Simulation summary

Compound, Case, Method, Remark, Result
reaction chd* → cyclo[CH2CHCHCHCHCH]* + H* on Ru(0001) precovered with 3.1 Me-amd per nm², "1.59 nm² cell, Me-amd: N,N'-dimethylacetamidinate, chd: 1,3-cyclohexadiene", RPBE//rev-vdW-DF2, "the reactant is unbound in this method, so this means little", energy barrier for the surface reaction from the adsorbed initial state 3.31 eV
surface reaction CH3CH2OH_ads → CH3CHOH_ads + H_ads on Rh(111) with 9.9 × 10¹⁴ cm⁻² of preadsorbed F, in-plane cell area 1.01 nm², rev-vdW-DF2, this method missed its lab check on clean surfaces' barriers, energy barrier for the surface reaction from the adsorbed initial state 0.93 eV
dissociation of adsorbed HBr into Br* and H* on Mo(321) at a Br precoverage of 7.2 nm⁻², in-plane cell area 1.11 nm², RPBE//rev-vdW-DF2, "the saddle is mainly another motion than the bond's breaking; the reactant is unbound in this method, so this means little", energy barrier for the surface reaction from the adsorbed initial state 0.15 eV
surface reaction (CH3)3CNH2_ads → CH3C(CH2)(CH3)NH2_ads + H_ads on Ir(111) with 6.8 × 10¹⁴ cm⁻² of preadsorbed Cl, in-plane cell area 1.03 nm², optB88-vdW//rev-vdW-DF2, the same calculation in rev-vdW-DF2 missed its lab check on clean surfaces' barriers, "energy barrier for the surface reaction from the adsorbed initial state 0.73 eV; TS energy shift, covered minus clean surface, gas-referenced 0.02 eV"